Computed values

When Li$_{2}$BaGe$_{2}$ (I4/mmm) is calculated with DFT-r2SCAN, the volume is 23.2 Å³/atom. We ran r²SCAN+rVV10 on RbNi$_{2}$P$_{2}$ (Cmcm) and found that its calculated band gap is 0.00 eV. We ran DFT-r2SCAN on Hf$_{8}$Fe$_{4}$B (Fd$\bar{3}$m) and found that its largest atomic moment is 2.42 μB, its magnetisation is 0.00 T, its size of the spin polarisation at Fermi level is 0.0 % and its lead of parallel spins over the best other order is -25 meV per magnetic atom. We ran DFT-r2SCAN on U$_{3}$Pt$_{2}$AuGa$_{3}$ (P$\bar{6}$2m) and found that its net magnetic moment is 0.85 μB/atom. We ran r²SCAN+U+rVV10 on K$_{2}$MnCl$_{3}$ (C2/m) and found that its calculated band gap is 2.37 eV. We ran a study of an altermagnet's splitting in HSE06 (with r²SCAN's k-mesh correction) on Mn2SbN3 (Cmc21) (remark: from a coarse k-mesh) and found that its mean altermagnetic splitting in HSE06 is 0.040 eV. When Be7BP3 (R3m) is calculated with DFT-r2SCAN, the net magnetic moment is 0.00 μB/atom. When NaCl-type AgF is calculated with HSE06 with spin-orbit coupling, the excess of the least direct gap over the band gap by HSE06 with spin-orbit coupling is 1.61 eV and the narrowing of HSE06's band gap by spin-orbit coupling is 0.05 eV. We ran DFT-r2SCAN on Y$_{2}$Co$_{3}$Ge$_{5}$ (Ibam) and found that its largest atomic moment is 0.93 μB, its magnetisation is 0.06 T, its size of the spin polarisation at Fermi level is 10 % and its lead of parallel spins over the best other order is 7 meV per magnetic atom. We ran r²SCAN+rVV10 on GdRh$_{2}$Si$_{2}$ (I4/mmm) and found that its net magnetic moment is 0.00 μB/atom. We ran DFT-PBE on MgB$_{2}$C$_{2}$ (Pbcn) and found that its density is 2.42 g/cm³, its energy above competing phases is 21 meV/atom and its cohesive energy is 6.07 eV/atom. Measurements on Co2P (C23, Pnma) find a density of 7.5 g/cm³. We ran r²SCAN+rVV10 on Co2P (Amm2) and found that its density is 7.81 g/cm³, its energy above competing phases is 57 meV/atom, its cohesive energy is 4.92 eV/atom and its states at Fermi level is 0.55 per eV per atom. We ran DFT-r2SCAN on Co3V3O8 (R-3m) and found that its largest atomic moment is 2.36 μB, its magnetisation is 0.00 T and its lead of parallel spins over the best other order is -93 meV per magnetic atom. We ran DFT-r2SCAN on Li17Sn2Ge (R-3m) and found that its formation energy is -0.26 eV/atom. We ran DD-r²SCANH with spin-orbit coupling on Rb$_{2}$TiSb$_{2}$S$_{6}$ (R$\bar{3}$) and found that its calculated band gap is 1.90 eV. When Zr$_{3}$Pd$_{4}$Bi$_{4}$ (Cm) is calculated with DFT-PBE, the volume is 24.8 Å³/atom. We ran r²SCAN+U on MnV$_{2}$O$_{5}$ (C2/c) and found that its density is 4.64 g/cm³ and its energy above competing phases is 16 meV/atom. When LuPb$_{3}$ (I4/mmm) is calculated with DFT-r2SCAN, the formation energy is -0.21 eV/atom. When CsGaGe2Te6 (P1, #1) is calculated with HSEsol, the calculated least direct gap is 1.82 eV, the density is 5.29 g/cm³ and the energy above competing phases is -7 meV/atom. When CaCoTc2O6 (Pc) is calculated with r²SCAN+U, the net magnetic moment is 0.30 μB/atom. We ran DFT-HSE06 on PbCl2-type EuF$_{2}$ and found that its band gap by HSE06 is 3.15 eV. In the lab, B2O3 (amorphous) shows a shear modulus of 6.8 GPa (glass, listed for glass transition range) and a Young's modulus of 17.5 GPa. When B$_{2}$O$_{3}$ (Cmcm) (no spin) is calculated with r²SCAN+rVV10, the shear modulus is 47.3 GPa and the Young's modulus is 112 GPa. We ran DFT-r2SCAN on NbCoSi (Pnma) and found that its density is 7.55 g/cm³, its energy above competing phases is -108 meV/atom, its cohesive energy is 5.97 eV/atom and its states at Fermi level is 0.25 per eV per atom. We ran PBEsol, harmonic on AgCuSe (P2$_{1}$2$_{1}$2$_{1}$) and found that its lowest optical phonon at Γ (negative if imaginary) by PBEsol is 30 cm⁻¹, its highest phonon at Γ without the LO shift by PBEsol is 234 cm⁻¹, its lowest phonon among the waves that double the cell (negative if imaginary) by PBEsol is 24 cm⁻¹, its top of the phonon spectrum by PBEsol is 243 cm⁻¹, its mean phonon frequency by PBEsol is 120 cm⁻¹ and its ratio of the lowest phonon gap's upper edge to its lower (1 if there is no gap) by PBEsol is 1. When Cr(BF$_{4}$)F (P2/c) is calculated with r²SCAN+rVV10, the magnetisation is 0.00 T and the lead of parallel spins over the best other order is -23.2 meV per magnetic atom. When Mn$_{2}$Rh$_{5}$AlB$_{2}$ (P4/mbm) is calculated with DFT-r2SCAN, the volume is 12.4 Å³/atom. When La$_{5}$Sb$_{3}$ (P6$_{3}$/mcm) is calculated with r²SCAN+rVV10, the volume is 32.7 Å³/atom. We ran DFT-r2SCAN on Cu$_{5}$Ti$_{2}$I$_{13}$ (P1) and found that its net magnetic moment is 0.00 μB/atom. When SrSc$_{2}$Pt$_{3}$ (P6/mmm) is calculated with DFT-r2SCAN, the formation energy is -1.01 eV/atom. Experiment gives Pb(OH)Cl (Pnma) a formation enthalpy of -110.1 kcal/mol (laurionite). When Pb(OH)Cl (Pnma) is calculated with r²SCAN+rVV10, the formation energy is -1.33 eV/atom. We ran DFT-PBE on LiCuMnS$_{2}$ (P2/m) and found that its density is 3.89 g/cm³, its energy above competing phases is 13 meV/atom and its cohesive energy is 3.75 eV/atom. When BaZnSbP (P4/nmm) is calculated with DFT-r2SCAN, the calculated band gap is 0.00 eV.